O$_{4}$SiTi (Cmmm, no. 65), (010) surface plane, 12.6-Å-thick slab by r2SCAN -> electron affinity (EA) 6.48 eV
BaNOY (Pca2$_{1}$, no. 29), (100) surface plane, 7.1-Å-thick slab by PBEsol -> electron affinity (EA) 1.51 eV
silver indium sulfide (AgInS$_{2}$) (Pmn2$_{1}$, no. 31), (100) surface plane, 10.3-Å-thick slab by PBEsol -> electron affinity (EA) 4.76 eV
magnesium tin zinc oxide (MgSn$_{4}$ZnO$_{6}$), neutral Sn monovacancy (site 1 of 4) in a sheet, 36-site supercell by LDA (remark: doubtful) -> electron affinity (EA) 4.38 eV
gadolinium sulfide (GdS$_{2}$) (P2$_{1}$/c, no. 14), (001) surface plane, 15.5-Å-thick slab by HISS -> electron affinity (EA) 3.75 eV
potassium sodium iodide (K$_{3}$Na$_{2}$I$_{5}$) (Immm, no. 71), (100) surface plane, 9.5-Å-thick slab by HSE06 -> electron affinity (EA) 1.83 eV
Pb2CdSnTe4 (R3m), (11-20) surface, 8.9 Å film by r2SCAN -> electron affinity (EA) 3.90 eV
AlAs$_{2}$Ga$_{3}$N$_{2}$ (Cm, no. 8), (010) surface plane, 5.3-Å-thick slab by PBEsol -> electron affinity (EA) 4.39 eV
magnesium lead selenide (MgPb$_{4}$Se$_{5}$) (C2/m, no. 12), (100) surface plane, 6.1-Å-thick slab by vdW-DF-C09 -> electron affinity (EA) 3.50 eV
hafnium titanium tin sulfide HfTiSnS6 (R3), freestanding sheet, number of layers: 2 by N12-SX (remark: doubtful: the cells may differ in a second way, such as a distortion that only some of them made, so their differences needn't come from the stated change) -> electron affinity (EA) 5.72 eV
iron fluoride (FeF$_{2}$) (C2/m, no. 12), (110) surface plane, 12.0-Å-thick slab by PBEsol (remark: not the ground state) -> electron affinity (EA) 4.47 eV
Br$_{2}$LuS$_{2}$Sc (Pmm2, no. 25), two-dimensional (2D) nanosheet, 2-layer slab by rev-vdW-DF2 (remark: doubtful) -> electron affinity (EA) 4.75 eV